DFT results

## ErMo2Al4C (I4/mmm)
r2SCAN results
remark: 4f levels left out
calculated band gap: 0.00 eV